Calculated properties

orthorhombic ordered Hf$_{0.5}$Ti$_{0.5}$Si$_2$ (space group Amm2, no. 38), Ga at the Si position (GaSi) (site 3 of 4), 25% Ga-doped by r2SCAN -> density of states within about 0.4 eV of the Fermi level 0.278 states/eV per atom
trigonal SrMn$_2$P$_2$ (space group P$\bar{3}$m1, no. 164), neutral Mn vacancy defect (VMn), calculated in a cell of 30 atoms by PBEsol -> density of states within about 0.4 eV of the Fermi level 0.738 states/eV per atom, spin polarisation near the Fermi level -1.85 %, net spin moment of the cell 19.88 μB, largest spin moment on one atom 2.069 μB
trigonal Si$_3$C (space group P3m1, no. 156), B at the C position (BC), 1-in-9 replacement by LDA -> density of states within about 0.4 eV of the Fermi level 0.191 states/eV per atom
orthorhombic PdPtTe$_2$ (space group Pmmm, no. 47), Ag at the Pd position (AgPd), 12.5% Ag-doped by PBE -> density of states within about 0.4 eV of the Fermi level 0.238 states/eV per atom
Zr3TiC4 (space group Pm-3m) by rSCAN -> density of states within about 0.4 eV of the Fermi level 0.142 states/eV per atom
tetragonal InB$_2$P$_2$As (space group I$\bar{4}$m2, no. 119), Te at the P position (TeP), 1-in-10 replacement by WC -> density of states within about 0.4 eV of the Fermi level 0.142 states/eV per atom
La3TeS2 (space group I4/mmm) by r2SCAN -> density of states within about 0.4 eV of the Fermi level 0.565 states/eV per atom, shear modulus (Hill average) 34.85 GPa, Young's modulus (Hill average) 89.92 GPa, elastic constant C11 115.0 GPa, elastic constant C12 76.60 GPa, elastic constant C13 20.57 GPa
L12 PtNi$_3$ (space group Pm$\bar{3}$m, no. 221) by vdW-DF-cx -> density of states within about 0.4 eV of the Fermi level 1.553 states/eV per atom, spin polarisation near the Fermi level -53.62 %, largest spin moment on one atom 0.686 μB